Task: estimate the PW91 result for GeSc2TeS3 (Imm2) (remark: doubtful: it includes the strain energy of another functional's geometry).
Answer: formation energy referenced to the I-4m2 phases of GeSc2Te4 and GeSc2S4 94.09 meV atom⁻¹